Calculated properties

Formula	Space group	System	Functional	Electron work function [eV]
Sr3Ag4In4	Immm	(100) surface, ending in Sr3Ag4In4 over Sr3Ag4In4	r2SCAN	3.50
Ru2Mg3(100) slab	P4132	Mg termination above Ru	r2SCAN	3.84
CoYC(001) slab	P42/mmc	Y termination above CoC	r2SCAN	3.32
Fe4Ga	I4/m	(110) surface, ending in Ga over Fe	r2SCAN	4.56
pyrite-type MnTe2(210) slab	-	Te termination above Te and Mn	r²SCAN+rVV10	5.39
Co4MgTb(110) slab	F-43m	a half layer of Co termination above TbMgCo2	r2SCAN	3.63
Sr3Pt4Al4	I-43m	(211) surface, ending in 2 Al over Sr2Al	r2SCAN	3.51
Ti3MnMg2S8(01-12) slab	R-3m	a half layer of Mg termination above 2 S	r2SCAN	4.69
Rh2YB2C(101) slab	I4/mmm	Rh termination above B	r2SCAN	4.43
CoFe7(211) slab	Im-3m	4 Fe termination above Fe3Co	r2SCAN	4.01
In9Ir2Ba(11-20) slab	P6/mmm	a half layer of In termination above 2 In and BaIr2In3	r2SCAN	4.04
Ga4CoSr(101) slab	Pmma	Ga termination above Sr	r2SCAN	3.67
Nb5Ta4Zr(001) slab	P4/mmm	Zr termination above Nb	r2SCAN	3.35
Al6CrTi(001) slab	P4/mmm	CrAl termination above 2 Al	r2SCAN	4.23
CoY3Si3(001) slab	C2/m	Si termination above Y	r2SCAN	3.03
In3Rh2Ba2(20-1) slab	C2/m	Ba termination above In	r2SCAN	1.73